## Ni3Hf3Sb4 (I-43d), (321) surface plane, NM calculation
r2SCAN+rVV10 results
remark: perhaps lowered by a distortion
E_surf: 1.66 J/m2

## Mo3Ta2Si (P63/mmc), (11-23) surface plane
r2SCAN+rVV10 results
E_surf: 3.21 J/m2

## beta-platinum dioxide (Pnnm), (110) surface plane
r2SCAN+U+rVV10 results
E_surf: 1.77 J/m2

## Sc7MnY8O24 (P-1), (02-3) surface plane
r2SCAN results
E_surf: 1.33 J/m2